Simulation summary

Crystal & Space group & System & Functional & Result \\
\hline
RbSe & P31m & K dopant on a Rb site (site 1 of 2), substitution level 1/18 & evGW0@r2SCAN & calculated widest gap near the Fermi level 3.166 eV; calculated gap between filled and empty levels 3.166 eV \\
Cu$_4$S$_4$Zr & I-42m & - & LDA & electron effective mass 0.55 electron masses \\
Cu$_5$Pd$_2$Rh & I4/mmm & (100) surface plane, thickness t = 7.6 Å & HSE06 & work function 4.74 eV \\
CuHfSc & I4mm & (110) surface plane, thickness t = 4.4 Å & PBEsol & work function 3.51 eV \\
O$_8$SiSrV$_2$ & P-3 & - & r2SCAN & volume 13.3 Å³ per atom \\
Ni$_4$PdV & F-43m & point defect v$_{\mathrm{V}}^{×}$, 24-atom supercell, referenced to the pure elements & PBEsol & formation energy 3.80 eV \\
Ag$_2$Au$_4$Pd$_5$ & P-1 & point defect Pt$_{\mathrm{Ag}}$, 1 of 6 replaced & PBEsol & density of states within about 0.4 eV of the Fermi level 0.843 states/eV per atom \\
BiO$_4$Sc & P2/c & - & HSE06 & calculated smallest direct gap 2.821 eV \\
CaTaAs2 & R-3m & Ba substituting for Ca, 1 in 7 & SOGGA11 & density of states within about 0.4 eV of the Fermi level 0.432 states/eV per atom \\
RhCo5Ni4 & P1 & Cu substituting for Ni (site 2 of 4), 1 in 12 & r2SCAN & substitution energy 0.31 eV \\
Cd$_6$S$_5$Se & R3 & point defect V$_{\mathrm{S}}^{×}$ (site 3 of 3), 24-atom supercell, referenced to the pure elements & r2SCAN & formation energy 3.21 eV \\
Cu$_2$STe & I-42d & (110) surface plane, thickness t = 3.9 Å & BEEF-vdW & calculated band gap 0.00 eV \\